DFT results

aluminum(III) oxide (R-3), neutral Va_O center, 40-atom supercell, Al-rich conditions
functional: DFT-PBE
ΔE_f: 1.72 eV

Fe5Rh4Co (P4/m)
functional: DFT-PBE
E_f: -0.03 eV atom⁻¹

GaAlS3 (C2/m), (001) surface, 20.3 Å film
functional: PBE+D3
electron affinity χ: 4.92 eV

corundum-type dirhodium trioxide, (0001) facet, 9.2-Å-thick slab
functional: DFT-PBE
electron affinity χ: 4.51 eV